First-principles data

crystal	symmetry	system	observed	functional	remark	result
Al3Ga3As4Bi2	Cm	neutral Ga-on-As antisite (site 2 of 2), 48-atom cell	-	r²SCAN	doubtful	net spin moment of the cell 0.250 μB; largest spin moment on one atom 0.025 μB
Ni<sub>3</sub>In<sub>2</sub>Bi<sub>2</sub>	C2/m	(110) facet, 11.9 Å thin film	-	r²SCAN	doubtful: it includes the strain energy of another functional's geometry	surface energy 0.94 J/m2
Ga2AlBAs4	P3m1	(11-20) surface, 9.6 Å film	-	GGA-PBEsol	-	electron affinity 4.18 eV
ordered Sn<sub>0.5</sub>Si<sub>0.5</sub>	I-4m2	-	-	GGA-PBE	-	density of states within about 0.4 eV of the Fermi level 0.425 states/eV per atom; energy of mixing from Sn and Si in the I41/amd structure 193.3 meV/atom
ZrPtS2Se2	-	Cl substituting for Se (next to 1 Pt and 2 Zr) in a sheet, 25% Cl	-	r²SCAN	-	height between the outermost atoms 3.517 Å; mean distance from the doped site to its 3 nearest neighbours 2.849 Å; change in area per atom -2.447 %
GaAl<sub>2</sub>P<sub>2</sub>As	Imm2	(010) facet, 7.8 Å thin film	-	r2SCAN+D3(BJ)	-	ionization energy 5.68 eV
Hf<sub>2</sub>ZrTiO<sub>8</sub>	I-42m	neutral vacant O site (3-fold site), vs. pure elements, 24 atoms/cell	-	r²SCAN	-	defect formation energy 6.44 eV
3R-InSe	-	sheet, 3 layers thick	bulk InSe (rhombohedral, R3m): smallest direct gap 1.35 eV	r²SCAN	-	calculated smallest direct gap 1.270 eV
pyrochlore Y<sub>2</sub>Ge<sub>2</sub>O<sub>7</sub>	Fd-3m	Al incorporated on the Ge sublattice, 1-in-8 replacement	-	GGA-PBE	-	substitution energy -1.37 eV
ordered PbTe<sub>0.25</sub>Se<sub>0.75</sub>	R3m	-	-	GGA-PBE	-	density 7.747 g/cm³; mean distance to the nearest neighbour 3.032 Å; lattice constant a 8.936 Å; lattice constant c 11.10 Å; mean distance from Pb to its 3 nearest neighbours 3.050 Å
Th<sub>2</sub>SiGeO<sub>8</sub>	I-4m2	-	-	LDA	-	mean electronic relative permittivity 3.864; long-wavelength refractive index (mean over directions) 1.966; birefringence (extraordinary less ordinary index) 0.068
ordered W<sub>0.5</sub>Mo<sub>0.5</sub>Te<sub>2</sub>	P2<sub>1</sub>/m	neutral interstitial O, 24-atom supercell	-	r²SCAN	-	density of states within about 0.4 eV of the Fermi level 0.359 states/eV per atom
CuO	P4<sub>2</sub>/mmc	(101) facet, 12.6 Å thin film	-	r²SCAN	-	density of states within about 0.2 eV of the Fermi level 0.569 states/eV per atom
ordered Ga<sub>0.2</sub>Al<sub>0.8</sub>P	I-4	-	-	SevenNet-l3i5+D3(BJ) (machine-learned potential)	-	elastic constant C44 57.84 GPa; highest zone-centre vibration of the computed cell 412.5 cm⁻¹; Poisson's ratio (Hill average) 0.304; Vickers hardness (empirical estimate) 6.275 GPa; longitudinal speed of sound in a polycrystal 7.350 km/s; transverse speed of sound in a polycrystal 3.898 km/s
Si<sub>2</sub>GeN<sub>4</sub>	P2<sub>1</sub>/m	(010) facet, 4.4 Å thin film	-	PBE0@PBE	-	electron affinity 4.42 eV
L12 Fe<sub>3</sub>Pt	-	(111) facet, 8.6 Å thin film	-	GGA-PBE	-	spin polarisation near the Fermi level -76.82 %; largest spin moment on one atom 2.853 μB